{"formula": "InGa7As3Sb5", "sg": "Pm", "case": "neutral Ga vacancy (site 4 of 7), 32-atom cell, from the pure elements", "xc": "HSE06", "remark": "doubtful: it includes the strain energy of another functional's geometry", "defect formation energy [eV]": 2.33}
{"formula": "TiNb2Ga4", "sg": "I4/mmm", "case": "(1 0 1) surface plane, 4.2-Å-thick slab", "xc": "HSE06", "work function [eV]": 4.50}
{"formula": "FrLi2P", "sg": "Pmmn", "xc": "mBEEF", "remark": "doubtful", "hole mass (harmonic mean over directions) [m_e]": 0.586}
{"formula": "TiTaSi", "case": "(100) film, about 11 Å thick (on the ordered crystal's own axes), with Zr for the outermost Ti", "xc": "r2SCAN", "work function [eV]": 3.93}
{"formula": "TeSe2", "sg": "R-3m", "case": "freestanding sheet, 3 layers thick", "xc": "HSE06+D3", "mean distance to the nearest neighbour [Å]": 2.789, "height between the outermost atoms [Å]": 16.09, "mean spacing of the layers [Å]": 6.407}
{"formula": "Ba3CrN3", "sg": "P63/m", "case": "(0001) surface, 8.1 Å film", "xc": "PBEsol", "surface energy [J/m2]": 0.61}
{"formula": "La10In3Sb3", "sg": "P-62m", "case": "neutral Sb interstitial, 32-atom cell", "xc": "HSE06", "density of states within about 0.4 eV of the Fermi level [states/eV per atom]": 0.825}
{"formula": "Mo2Cr3C2", "sg": "C2/m", "xc": "PET-OMat-S (machine-learned potential)", "energy of formation [eV/atom]": -0.10}